perovskite cell of 8 SrTiO$_3$ units with co-substitution of 6 Sr by Ba and 6 Ti by Zr, one quasi-random cell, stress-free, space group Cm, pseudocubic axes a ≤ b ≤ c | GGA-PBEsol (remark: the same calculation in r2SCAN+rVV10 missed its lab check; the cell is polar, so this may be a frozen ferroelectric's response; omits the quantum motion that keeps real SrTiO3 non-polar) | soft-mode frequency ω$_s$ in the a direction 107 cm^-1 | polar soft-mode frequency ω$_{SM}$ along b 107 cm^-1 | soft-mode wavenumber along c 63 cm^-1 | soft-mode share of the a-axis lattice permittivity 0.11 | proportion of the ionic dielectric response along b arising from the soft phonon 0.11 | soft-mode fraction of the ionic dielectric constant along c 0.20
(110)-oriented BaTiO$_3$/BaZrO$_3$ perovskite superlattice, 3 and 1 cation planes in turn, stress-free, space group Pmm2, pseudocubic axes a ≤ b | r2SCAN+rVV10 (remark: this method missed its lab check; the cell is polar, so this may be a frozen ferroelectric's response) | soft-mode frequency ω$_s$ in the a direction 83 cm^-1 | polar soft-mode frequency ω$_{SM}$ along b 83 cm^-1 | soft-mode wavenumber along c 152 cm^-1 | soft-mode share of the a-axis lattice permittivity 0.12 | proportion of the ionic dielectric response along b arising from the soft phonon 0.12 | soft-mode fraction of the ionic dielectric constant along c 0.22
KNbO$_3$ perovskite, (111) film at +2% biaxial strain, space group Cm, pseudocubic axes a ≤ b ≤ c | r2SCAN+rVV10 (remark: this method missed its lab check; r2SCAN+rVV10 missed a lab check of how strain shifts anatase's soft mode) | soft-mode frequency ω$_s$ in the a direction 254 cm^-1 | polar soft-mode frequency ω$_{SM}$ along b 242 cm^-1 | soft-mode wavenumber along c 242 cm^-1 | soft-mode share of the a-axis lattice permittivity 0.74 | proportion of the ionic dielectric response along b arising from the soft phonon 0.51 | soft-mode fraction of the ionic dielectric constant along c 0.51
perovskite-phase BaTiO$_3$ with 1 yttrium substituted for titanium and 1 hydrogen interstitial for every 8 formula units, lowest arrangement found, stress-free, space group P1, pseudocubic axes a ≤ b ≤ c | r2SCAN+rVV10 (remark: this method missed its lab check; the cell is polar, so this may be a frozen ferroelectric's response) | soft-mode frequency ω$_s$ in the a direction 224 cm^-1 | polar soft-mode frequency ω$_{SM}$ along b 145 cm^-1 | soft-mode wavenumber along c 157 cm^-1 | soft-mode share of the a-axis lattice permittivity 0.18 | proportion of the ionic dielectric response along b arising from the soft phonon 0.13 | soft-mode fraction of the ionic dielectric constant along c 0.27
a (110) superlattice of perovskite BaTiO3 and BaSnO3, 2 and 2 cation planes in turn, stress-free, space group Pma2, pseudocubic axes a ≤ b | LDA (remark: the same calculation in r2SCAN+rVV10 missed its lab check; the cell is polar, so this may be a frozen ferroelectric's response) | soft-mode frequency ω$_s$ in the a direction 82 cm^-1 | polar soft-mode frequency ω$_{SM}$ along b 82 cm^-1 | soft-mode wavenumber along c 138 cm^-1 | soft-mode share of the a-axis lattice permittivity 0.11 | proportion of the ionic dielectric response along b arising from the soft phonon 0.11 | soft-mode fraction of the ionic dielectric constant along c 0.22
perovskite cell of 8 SrZrO$_3$ units with 2 of its zirconium atoms replaced by hafnium, one quasi-random cell, stress-free, space group P21/m, pseudocubic axes a ≤ b ≤ c | GGA-PBEsol (remark: the same calculation in r2SCAN+rVV10 missed its lab check; its force constants are noisier than usual) | soft-mode frequency ω$_s$ in the a direction 104 cm^-1 | polar soft-mode frequency ω$_{SM}$ along b 141 cm^-1 | soft-mode wavenumber along c 141 cm^-1 | soft-mode share of the a-axis lattice permittivity 0.11 | proportion of the ionic dielectric response along b arising from the soft phonon 0.12 | soft-mode fraction of the ionic dielectric constant along c 0.12
periodic stack of TiO$_2$ and SnO$_2$ (101) layers sharing one rutile lattice, 1 and 3 cation planes in turn, stress-free, space group Pc, the ideal rutile cell's axes | r2SCAN+rVV10 (remark: this method missed its lab check; undoped rutile TiO2 comes out much too soft) | soft-mode frequency ω$_s$ in the a direction 229 cm^-1 | polar soft-mode frequency ω$_{SM}$ along b 95 cm^-1 | soft-mode wavenumber along c 402 cm^-1 | soft-mode share of the a-axis lattice permittivity 0.25 | proportion of the ionic dielectric response along b arising from the soft phonon 0.41 | soft-mode fraction of the ionic dielectric constant along c 0.21
perovskite cell of 8 SrTiO$_3$ units with co-substitution of 2 Sr by Na and 2 Ti by Ta, one quasi-random cell, stress-free, space group Cm, pseudocubic axes a ≤ b ≤ c | GGA-PBEsol (remark: the same calculation in r2SCAN+rVV10 missed its lab check; the cell is polar, so this may be a frozen ferroelectric's response; omits the quantum motion that keeps real SrTiO3 non-polar) | soft-mode frequency ω$_s$ in the a direction 127 cm^-1 | polar soft-mode frequency ω$_{SM}$ along b 137 cm^-1 | soft-mode wavenumber along c 137 cm^-1 | soft-mode share of the a-axis lattice permittivity 0.13 | proportion of the ionic dielectric response along b arising from the soft phonon 0.11 | soft-mode fraction of the ionic dielectric constant along c 0.11